First-principles data

crystal  space group  case  theory  remark  result
the gas-phase protolysis Co(CH2CHCH2)(CO)3 + H2O2 → Co(OOH)(CO)3 + CH3CHCH2  -  -  PW6B95-D3(BJ)//ωB97X-D3(BJ)  the same calculation in ωB97M-V missed its lab check on transition metals' reaction enthalpies  reaction enthalpy ΔH_r (298 K) 10.9 kJ/mol
a free-standing (111) film of 5 cation layers cut from rhombohedral (R3) HfO2  -  indexed on a 5.1 × 5.1 × 5.1 Å cell, with 2 × (O replaced by 2 F) on each face per 44 Å² cell, faces named by its polarization as cut  one-shot HSE06 on r²SCAN+rVV10 orbitals and geometries  not checked against measurements; the film left that phase as it relaxed, and what it became depends on the search  surface excess energy per unit area, averaged over the top and bottom surfaces and referenced to the crystal and free HF and H2O at 0 K -0.673 J/m^2; excess energy over the bulk monoclinic (P21/c) polymorph and free HF and H2O molecules at 0 K 25.9 meV per cation
hydroxylated α-cristobalite SiO2(101) with 4.9 single silanols per nm²  -  reaction O-SbCl2* + H2O → O-SbCl(OH)* + HCl (co-reactant's ligand exchange; following O-H* + SbCl3 → O-SbCl2* + HCl; the grafted Sb is bonded to one O of the surface), surface supercell of 1.63 nm²  r²SCAN+rVV10  not checked against measurements  reactant adsorption energy (negative if bound) -0.78 eV; E_rxn (separated products vs. separated reactants) 0.43 eV; E(separated products, best site found) − E(separated reactants) 0.31 eV; reaction energy ΔE, separated reactants → adsorbed products (before desorption) -0.01 eV; E_des of the gaseous product 0.44 eV
Sc-substituted polar orthorhombic Hf0.75Zr0.25O2 with Sc on 6.25% of cation sites and 1.56% of the O sites vacant to compensate it  -  zero stress, single Hf23Zr7Sc2O63 SQS cell, homogeneous polarization switching with polar and spacer layers interchanged  HSE06 on r²SCAN+rVV10 geometries  not checked against measurements; may be too low, as this method's own top may lie elsewhere; another path to the same state is lower  energy barrier for polarization reversal 58.2 meV per formula unit
mono-H-terminated Si(110), one H per top-layer Si  -  etch step (*Si)(*SiH)2SiI + I(g) → (*SiH)2SiI2 + *Si• (I• breaking the Si-Si back bond), cell area 1.25 nm²  HSE06-D3(BJ)//r²SCAN+rVV10 with a CCSD(T) cluster correction  this method missed its lab check on barriers; semilocal DFT tends to lower or remove radicals' barriers; without the halogen atom's spin-orbit coupling  transition-state energy relative to the separated reactants 0.46 eV
polar orthorhombic (Pca21) ZrO2 with Ho on 18.8% of the cation sites and compensating vacancies on 4.69% of the O sites  -  stress-free, one quasi-random Zr26Ho6O61 cell  r²SCAN+rVV10  not checked against measurements; the polar phase is strongly distorted; a more distorted form of the stress-free polar phase is lower  average high-frequency dielectric constant ε_∞ 4.82
Al replacing Si near the interface of SiO2 on the polar Al0.25Ga0.75N surfaces  -  d = 5.9 Å into a-SiO2 from the metal-polar (0001) Al0.25Ga0.75N interface (#1), 4 O nearest neighbours  HISS  one site in one model; the same calculation in HSE06 missed its lab check  trap energy E_T − E_V for the 0/-1 transition, with respect to the Al0.25Ga0.75N valence band 0.96 eV
reaction AlH3(N(CH3)3)* → AlH2(N(CH3)3)* + H* on Al-terminated Al3Ta(110) precovered with 8.6 CH3O per nm²  -  A = 1.4 nm²  harmonic transition-state theory on rev-vdW-DF2  this method missed its lab check on clean surfaces' barriers; the layer has a lower arrangement that the search missed; the surface itself rearranges; the layer rearranges into a higher form than its reference, and a lower one may exist; any barrier to entering the layer is left out; only an estimate, as no saddle converged; may be too fast, as any rise to the separated fragments isn't counted  log10(reaction probability per collision from the gas) at 300 °C, site blocking by the layer ignored -8.1
cubic diamond (C)  -  defect pair of H in an interstitial position and As on a lattice site (H(i)–As(C)), spin state with total moment 1 μB for defect charge +1 and 0 μB for defect charge 0, metastable form of the defect at charge 0  DFT-r2SCAN  the pair isn't bound at some charges; such energies were too low in their lab check  vertical luminescence energy for conduction-band electron capture, initial defect charge +1 1.89 eV; vertical electron photoionization energy of the defect in charge state 0 2.31 eV; vertical emission energy for recombination of a valence band hole with the defect in charge state 0 2.05 eV; vertical absorption energy for exciting a valence band electron to the defect at charge +1 2.47 eV
MgZn3Se4  P-43m  N replacing Se (N(Se)), atomically ordered alloy  DFT-HSE06  a lower state may be missing; a further charge may be stable; not checked against measurements  highest stable charge state 1 e; minimum stable charge state -1 e
surface reaction SiI2CH3(a) → CH3(a) + SiI2(a) on (Sc,Si)-terminated ScSi(010) in the c < a < b axis convention  -  -  rev-vdW-DF2  this method missed its lab check; only an estimate, as no saddle converged; a reactant or product has no intact minimum; further bonds break past the saddle  reaction barrier measured from the adsorbed reactant 0.43 eV
reaction Ru(C6H6)(chd)* → Ru(cyclo[CH2CHCHCHCHCH])(C6H6)* + H* on Ru(10-15) precovered with 5.9 O per nm²  -  1.69 nm² cell, chd: 1,3-cyclohexadiene  RPBE//rev-vdW-DF2  the barrier may be far too high, as the path may not begin at the reactant's lowest pose; the layer rearranges into a higher form than its reference, and a lower one may exist; the search may have missed a lower arrangement of the layer; the barrier may be too low, as DFT didn't follow the whole path  E_a,app (from the gas-phase reactant) 0.39 eV
amorphous In-Ga oxide (In:Ga = 2:1)  -  O atom (bonded to 3 In and 1 Ga at 2.04 to 2.34 Å), defect-free, quenched sample 5  DFT-r2SCAN  such values missed their lab check; a learned potential made the glass  electric quadrupole coupling constant C_Q of the O-17 nucleus 2.83 MHz; quadrupolar asymmetry parameter η_Q 0.60
wurtzite AlN  -  defect pair of H in an interstitial position and Ti replacing Al (H(i)–Ti(Al)), charge -1, spin 1/2, about Cs symmetry, nucleus: N with 3 Al at 1.85 to 1.87 Å and 1 Ti at 2.09 Å, 2.09 Å from the atom with the most spin  DFT-HSE06  -  ¹⁴N isotropic hyperfine coupling constant -2.66 MHz; dipolar hyperfine coupling T of ¹⁴N (A∥ = A_iso + 2T) 1.02 MHz; quadrupolar coupling constant C_Q for nitrogen-14 0.62 MHz; electric field gradient asymmetry parameter 0.24; local spin population from Voronoi analysis 0.020 electrons; local s-channel spin population (PAW-sphere projection) -0.001 electrons
SiH3SiH2 adsorbed on Ni-terminated δ-Ni2Si(100) (axes b < a < c) precovered with 5.7 CO per nm²  -  1.05 nm² cell  RPBE//rev-vdW-DF2  the same calculation in rev-vdW-DF2 missed its lab check on clean surfaces; the layer rearranges into a higher form than its reference, and a lower one may exist; a bond is so stretched that an adsorbate may be little more than its pieces  shift in adsorption energy vs. the clean surface (positive if weaker) 1.58 eV
amorphous InGaZnO4 surface with OH at an areal density of 6.9 nm⁻²  -  C atom (in C2H5Ga; bonded to 2 H, C and Ga) of the adsorbed product of the step O-H* + O-GaEt2* → (O)2GaEt* + C2H6 (earlier: GaEt3 binds at O-H and loses Et as C2H6), adsorbed at an areal density of 0.86/nm²  r²SCAN on r²SCAN+rVV10 geometries  one small patch, and a learned potential made the glass; the surface is metastable, as it has a lower form; the product may have lower forms  ground-state q_Bader(C) -0.35 e; Bader atomic charge q(C) in the core-hole final state, hole charge counted -1.18 e; adsorbate's uptake of Bader electrons in response to core ionisation (overstates the charge transfer) 0.24
Zn4SeS3  P-43m  Ta on Zn's site, an ordered alloy  DFT-r2SCAN  -  Bader charge of the Ta atom in charge state +3 2.11 e; Bader charge of the Ta atom in charge state +2 1.90 e; Bader charge of the Ta atom in charge state +1 1.64 e; Bader charge of the Ta atom in charge state 0 1.35 e; Bader charge of the Ta atom in charge state -1 1.41 e
OH adsorbed on Ir(111) precovered with 1.2 (EtCp) per nm²  -  1.61 nm² cell  rev-vdW-DF2  this method missed its lab check on clean surfaces  ΔE_form (ref. H2O(g) and H2(g)) 0.14 eV
O_i near the Al2O3/Al0.25Ga0.75N(0001) interface  -  0.5 Å into the Al0.25Ga0.75N from interface 1, the Ga face, (0001), of Al0.25Ga0.75N against Al2O3, bonded to 1 Al + 3 Ga at charge +2, bonded to 1 Al + 2 Ga at charge -2  TASK  one site in one model; shallow levels aren't counted; includes a wider rearrangement of the stack; the defect moves or rebonds away from this site; its depth differs with its charge  lowest-energy charge state with the Fermi level at the Al0.25Ga0.75N valence band edge 2 e; stable charge state at the CBM of Al0.25Ga0.75N -2 e
β-Si3N4(0001) with 6.0 NH2 and 6.0 NH per nm², after adsorbing 5.3 HF per nm²  -  1.50 nm² cell  r²SCAN+rVV10  -  ΔE_vac vs. the unmodified surface (referenced to the potential deep in the slab) 0.46 eV
amorphous In-Ga-Zn-O (In:Ga:Zn = 1:4:1)  -  Zn atom (bonded to 4 O at 1.88 to 2.10 Å), defect-free quenched configuration #3  HSE06 on r²SCAN geometries  such values missed their lab check; a learned potential made the glass  zinc-67 quadrupolar coupling C_Q 23.9 MHz
amorphous Ga-Zn oxide (Ga:Zn = 5:1)  -  O atom (bonded to 3 Ga; 3.70 Å from the defect) at an O vacancy holding two H (charge 0; as two H on metals; the missing O was bonded to 2 Ga and 1 Zn; nearest metals Ga at 1.7 Å, Ga at 1.9 Å, Zn at 2.0 Å, Ga at 3.0 Å and Ga at 3.2 Å)  HSE06 on r²SCAN geometries  such values missed their lab check; a learned potential made the glass  electric quadrupole coupling constant C_Q of the O-17 nucleus 5.94 MHz
amorphous oxide of In and Zn in the atomic ratio 1:3  -  Zn atom (bonded to 4 O; 2.84 Å from the defect) at interstitial H (charge -1; as a hydroxyl; nearest metals In at 2.5 Å, Zn at 2.5 Å, Zn at 2.6 Å, Zn at 2.6 Å and Zn at 2.7 Å)  DFT-r2SCAN  such values missed their lab check; a learned potential made the glass; it may ionize in a larger cell; metals trap two of the electrons, and in HSE06 such forms are almost never as stable as charge +1; includes a lasting rearrangement of the glass  zinc-67 quadrupolar coupling C_Q 18.0 MHz; quadrupolar asymmetry parameter η_Q 0.83
initially bare Cu(100), after adsorbing 11.8 F per nm²  -  removal of one surface atom as Cu(g), 1.01 nm² cell  rev-vdW-DF2//r²SCAN+rVV10  not checked against measurements; a rebuilt layer, which a real surface needn't reach; an upper bound  removal energy at the easiest site found, with any ligands taken from the surface 3.73 eV